DFT results

1. YZnSn in P63/mmc: rev-vdW-DF2 energy of formation -0.65 eV per atom
2. PtInGe (platinum indium germanide) in F-43m: DFT-r2SCAN bulk modulus 117 GPa
3. Sc2SiTe in R-3m: DFT-r2SCAN energy of formation -1.07 eV per atom
4. MnLaSbO<sub>6</sub> in P312: r2SCAN+U density 5.74 g/cm³, energy above competing phases -44 meV/atom